Computed values

formula & case & functional & remark & segregation energy from the film's middle (negative if favorable) [eV per La] \\
\hline
slab model of the orthorhombic Pca21 HfO$_{2}$ (001) surface (free-standing, 6 cation layers) & polarization along c, 1×2 surface cell, positive and negative polar surfaces bearing 2 OH⁻ and 2 H⁺ respectively, La-doped (2 on Hf sites, with 1 O vacancy, per 52 Å² cell), dopants in the surface cation layer on the positive side & LDA on r2SCAN+rVV10 geometries & the same calculation in r2SCAN+rVV10 missed its lab check; the doped film is only metastable with the dopants in the middle & -0.843 \\